Simulation summary

B1WC gives ScOF [F-43m] (remark: without LO-TO splitting) a highest Γ-point phonon frequency of 484 cm⁻¹.